First-principles data

| Compound | System | Functional | Remark | Result |
|---|---|---|---|---|
| Ga-Zn-O in the amorphous phase (Ga:Zn at. ratio 5:1) | O atom (neighbours Ga at 1.85 Å (which has 4 O), Ga at 1.86 Å (5 O), Zn at 2.01 Å (5 O)), quench 1, defect-free, rearranged to lower energy, 1 eV broadening, energies calibrated to expt. ZnO peak | r2SCAN with a full core hole | such values missed their lab check; a learned potential made the glass | onset of the O K-edge absorption (where the cross-section reaches 0.25 Mb) 532.64 eV; centroid of the O K-edge absorption (over 528 to 548 eV) 538.69 eV; peak energy of the O K-edge absorption (1st of 4 peaks) 534.5 eV; peak energy of the O K-edge absorption (2nd of 4 peaks) 536.6 eV; peak energy of the O K-edge absorption (3rd of 4 peaks) 538.9 eV; peak energy of the O K-edge absorption (4th of 4 peaks) 543.2 eV |
| Ga-Zn-O in the amorphous phase (Ga:Zn at. ratio 2:1) | O atom (neighbours Ga at 1.81 Å (which has 4 O), Ga at 1.86 Å (5 O), Zn at 2.00 Å (4 O)), defect-free, melt-quenched sample 1, broadened by 1 eV, energy scale aligned to the experimental peak of ZnO | r2SCAN with half a core hole | such values missed their lab check; a learned potential made the glass | onset of the O K-edge absorption (where the cross-section reaches 0.25 Mb) 532.58 eV; centroid of the O K-edge absorption (over 528 to 548 eV) 539.50 eV; peak energy of the O K-edge absorption (1st of 3 peaks) 535.9 eV; peak energy of the O K-edge absorption (2nd of 3 peaks) 539.3 eV; peak energy of the O K-edge absorption (3rd of 3 peaks) 543.3 eV |
| In-Ga-O in the amorphous phase (In:Ga at. ratio 1:2) | O atom (neighbours Ga at 1.85 Å (which has 5 O), Ga at 1.94 Å (5 O), In at 2.14 Å (6 O)), defect-free, melt-quenched sample 3, broadened by 1 eV, energy scale aligned to the experimental peak of ZnO | LAK with a full core hole on r2SCAN geometries | such values missed their lab check; a learned potential made the glass | onset of the O K-edge absorption (where the cross-section reaches 0.25 Mb) 531.96 eV; centroid of the O K-edge absorption (over 528 to 548 eV) 538.88 eV; peak energy of the O K-edge absorption (1st of 3 peaks) 533.6 eV; peak energy of the O K-edge absorption (2nd of 3 peaks) 539.5 eV; peak energy of the O K-edge absorption (3rd of 3 peaks) 543.6 eV |
| amorphous InGaZnO_x (In/Ga/Zn molar ratio 2/3/1) | O atom (neighbours Ga at 1.83 Å (which has 4 O), Zn at 1.92 Å (4 O), In at 2.09 Å (6 O)), defect-free, melt-quenched sample 7, broadened by 1 eV, energy scale aligned to the experimental peak of ZnO | r2SCAN with half a core hole | such values missed their lab check; a learned potential made the glass | onset of the O K-edge absorption (where the cross-section reaches 0.25 Mb) 532.12 eV; centroid of the O K-edge absorption (over 528 to 548 eV) 538.88 eV; peak energy of the O K-edge absorption (the only peak) 537.1 eV |
| amorphous InGaZnO4 (cooled at 3 K/ps) | O atom (neighbours Zn at 1.94 Å (which has 4 O), Zn at 1.95 Å (4 O), Zn at 2.01 Å (4 O), In at 2.11 Å (6 O)), defect-free, quenched sample 7, 1 eV broadening, energy scale calibrated to ZnO's measured peak | r2SCAN with half a core hole | such values missed their lab check; a learned potential made the glass | onset of the O K-edge absorption (where the cross-section reaches 0.25 Mb) 532.59 eV; centroid of the O K-edge absorption (over 528 to 548 eV) 538.97 eV; peak energy of the O K-edge absorption (1st of 2 peaks) 536.0 eV; peak energy of the O K-edge absorption (2nd of 2 peaks) 539.4 eV |
| amorphous In-Ga oxide (In:Ga = 1:5) | O atom (neighbours Ga at 1.85 Å (which has 4 O), Ga at 1.99 Å (5 O), In at 2.25 Å (6 O)), defect-free, quenched sample 4, 1 eV broadening, energy scale calibrated to ZnO's measured peak | LAK with a full core hole on r2SCAN geometries | such values missed their lab check; a learned potential made the glass | onset of the O K-edge absorption (where the cross-section reaches 0.25 Mb) 531.73 eV; centroid of the O K-edge absorption (over 528 to 548 eV) 538.62 eV; peak energy of the O K-edge absorption (1st of 3 peaks) 533.2 eV; peak energy of the O K-edge absorption (2nd of 3 peaks) 539.5 eV; peak energy of the O K-edge absorption (3rd of 3 peaks) 545.6 eV |
| Ga-Zn-O in the amorphous phase (Ga:Zn at. ratio 1:1) | O atom (neighbours Ga at 1.83 Å (which has 4 O), Ga at 1.88 Å (4 O), Zn at 1.97 Å (5 O)), defect-free, melt-quenched sample 7, broadened by 1 eV, energy scale aligned to the experimental peak of ZnO | r2SCAN with half a core hole | such values missed their lab check; a learned potential made the glass | onset of the O K-edge absorption (where the cross-section reaches 0.25 Mb) 532.75 eV; centroid of the O K-edge absorption (over 528 to 548 eV) 539.17 eV; peak energy of the O K-edge absorption (1st of 4 peaks) 535.6 eV; peak energy of the O K-edge absorption (2nd of 4 peaks) 538.3 eV; peak energy of the O K-edge absorption (3rd of 4 peaks) 542.7 eV; peak energy of the O K-edge absorption (4th of 4 peaks) 546.1 eV |